Crystal  Symmetry  Case  Functional  Result
hafnium(IV) carbide  Fm-3m  interstitial Fe (Fe(i)) diffusion  RPBE on r²SCAN geometries  magnetic moment of Fe at the transition state 1.30 μB
cobalt disilicide  Fm-3m  Fe incorporated on the Si sublattice (FeSi)  RPBE on r²SCAN geometries  μ(Fe) 2.07 μB